DFT results

At the ωB97M-V//ωB97X-D3(BJ) level, the gas-phase dissociative ionization e⁻ + PMe2(NHMe) → PMe2 + NHMe⁺ (rearranged) + 2 e⁻ (remark: not checked against measurements) shows a thermochemical threshold energy at 0 K of 9.19 eV.
According to ωB97M-V//ωB97X-D3(BJ), the gas-phase electron-impact dissociative ionization e + RuBr2(CO) → RuBr2⁺ + CO + 2e (remark: not checked against measurements; a ground state's spin is unsure) has a thermochemical threshold energy at 0 K of 10.63 eV.
According to PBE0-D3(BJ)//ωB97X-D3(BJ), the gas-phase dissociative ionization e⁻ + SiH2(NH2)2 → SiH2(NH2)⁺ + NH2 + 2 e⁻ (remark: not checked against measurements) has a thermochemical threshold energy at 0 K of 11.15 eV.
At the B2GP-PLYP-D3(BJ)//ωB97X-D3(BJ) level, dissociative electron attachment to gas-phase MoF4(OH) forming OH⁻ and MoF4 (remark: not checked against measurements) shows a thermochemical threshold energy at 0 K of 1.66 eV.